Simulation summary

Formula; Symmetry; Method; Magnitude of C_Q(Ni) [MHz]; max. NQR freq. (Ni) [MHz]; Electric field gradient (EFG) V_zz at aluminum nuclei [×10²¹ V/m²]; Asymmetry parameter η of the Al EFG tensor; Magnitude of C_Q(Al) [MHz]; max. NQR freq. (Al) [MHz]
cubic Zr3NiAl2C; Fd-3m; DFT-r2SCAN; 1.36; 0.680; -0.08; 0.00; 0.274; 0.082